First-principles data

At the r2SCAN level, antifluorite magnesium methanide shows a bulk modulus K of 100 GPa. As measured, it has a bulk modulus of 87 GPa (cubic).
According to SevenNet-l3i5 (machine-learned potential), SnSi5C4Ge2 (Cm) has a bulk modulus K of 106 GPa.
At the PBEsol level, Ca3AsBr3 (Pm-3m) (in the unit cell of Ca3AsCl3) shows a bulk modulus K of 54 GPa.
According to LDA, SnGe (P6_3mc) has a bulk modulus K of 56 GPa.
According to SevenNet-0 (machine-learned potential), Pd4B3 (C2/c) has a bulk modulus K of 173 GPa.
At the SevenNet-0 (machine-learned potential) level, AlCdInO4 (R3m) shows a bulk modulus K of 146 GPa.
At the PET-MAD-S 1.6 (machine-learned potential) level, HfNbW2Mo2 (Imm2) shows a bulk modulus K of 193 GPa.
According to Stillinger-Weber (force field), Hg3Zn3S5Se (P3m1) has a bulk modulus K of 81 GPa.